Simulation summary

* amorphous HfO2 surface with an OH density of 6.7 nm⁻² and chemisorbed O-MoH(C5H5)2* formed when MoCp2H2 reacts at O-H* and releases H2, H2 adsorbed, slab cell with a surface area of 1.19 nm²: ωB97M-V//r2SCAN+rVV10 (remark: not checked against measurements; one patch of a glass that a learned potential made; the reference surface relaxed to a lower form) molecular adsorption energy (negative if bound) -0.14 eV
* clean TiN(100), hydridodimethylaluminium adsorbed on a full inhibitor layer of aniline (bound by aniline → C6H6N* + ½ H2; 4.5 per nm²), less one molecule per cell,, slab cell with a surface area of 1.78 nm²: rev-vdW-DF2//r2SCAN+rVV10 (remark: not checked against measurements) molecular adsorption energy (negative if bound) -1.69 eV
* amorphous SiO2 with a methylated surface, used as a model of SiOCH, having 2.8 Si-CH3 and 1.4 OH per square nanometer, dicobalt hexacarbonyl tert-butylacetylene adsorbed on a full inhibitor layer of (dimethylamino)trimethylsilane (bound by SiMe3(NMe2) + H* → SiC3H9* + C2H7N; 0.7 per nm²), slab cell with a surface area of 1.45 nm²: ωB97M-V//r2SCAN+rVV10 (remark: not checked against measurements; its electronic state is in doubt; one patch of a glass that a learned potential made; the slab may have a lower form) molecular adsorption energy (negative if bound) -0.90 eV